First-principles data

PET-OMat-S (machine-learned potential) predicts that Y substituting for Sc (next to 2 Cu and 10 Ga) in Sc3Cu2Ga9 (space group C2/m) (1 in 6) has a substitution energy of -0.37 eV.
N12 predicts that a Sb dopant on an As site (Sb_As) (next to 1 As and 3 Pd) in rhombohedral Pd₃IrAs₈ (space group R3̄, No. 148) (1 out of 16) (remark: doubtful: it includes the strain energy of another functional's geometry) has a substitution energy of 0.10 eV.
PET-MAD-S 1.6 (machine-learned potential) predicts that an Y dopant on a Lu site (Y_Lu) in double perovskite BiLuSr₂O₆ (1 out of 4) has a substitution energy of 0.10 eV.
rev-vdW-DF2 predicts that a Ga dopant on a Sn site (Ga_Sn) in tetragonal SnTl₂MgTe₄ (space group I4̄2m, No. 121) (1 out of 4) (remark: doubtful: it includes the strain energy of another functional's geometry) has a substitution energy of 0.16 eV.